a shorted capacitor of tetragonal (P4mm) BaTiO3 (001) between Pd(001) electrodes, 16 cation planes thick, ending in TiO2 below and BaO above, fcc Pd strained to fit the film, abrupt single-domain model, polarized toward the top interface, reached by spontaneous reversal from the opposite polarity, at the interface that the polarization points away from | r2SCAN+rVV10 (remark: not checked against measurements) | areal density of contacts from the film's O to the electrode's Pd 12.7 per nm² | shortest length of contacts from the film's O to the electrode's Pd 2.12 Å | mean length of contacts from the film's O to the electrode's Pd 2.12 Å | areal density of contacts from the film's Ti to the electrode's Pd 25.4 per nm² | shortest length of contacts from the film's Ti to the electrode's Pd 2.98 Å | mean length of contacts from the film's Ti to the electrode's Pd 2.98 Å